DFT results

| crystal | space group | case | method | remark | E_f [eV] |
|---|---|---|---|---|---|
| Ni₆Sb | P4/mmm, no. 123 | neutral Sb-on-Ni antisite defect (site 1 of 3), 28-atom cell, Sb-rich growth conditions | MACE-MPA-0 (machine-learned potential) | - | -0.1 |
| In₃AlO₆ | P-6m2, no. 187 | neutral Al-on-In antisite defect (5-fold site), supercell size: 30 atoms, reference: pure elements | r2SCAN+D3(BJ)-ATM | - | -4.6 |
| TaMoSe₄ | - | neutral Ta-on-Mo antisite defect in a sheet, supercell size: 36 atoms, reference: pure elements | DFT-PBEsol | - | -0.6 |
| Al₃P₂As | Pm, no. 6 | neutral Li interstitial, supercell size: 48 atoms, reference: pure elements | MACE-MPA-0 (machine-learned potential) | - | -0.2 |
| Zr₂PdAu₃ | P4mm, no. 99 | neutral Zr-on-Au antisite defect (next to 5 Au and 5 Zr), supercell size: 24 atoms, reference: pure elements | DFT-r2SCAN | - | 2.1 |
| TiPt₂Ga | Pmmn, no. 59 | neutral Ti-on-Pt antisite defect, supercell size: 32 atoms, reference: pure elements | DFT-r2SCAN | - | 0.8 |
| TiSn₂PtSe₈ | P1, no. 1 | neutral Se vacancy (site 3 of 8), supercell size: 24 atoms, reference: pure elements | rev-vdW-DF2 | doubtful: it includes the strain energy of another functional's geometry | 1.0 |
| Ba₂AuIn₃Al₄ | P-4m2, no. 115 | neutral N interstitial, supercell size: 30 atoms, reference: pure elements | DFT-HSE06 | doubtful: it includes the strain energy of another functional's geometry | -0.2 |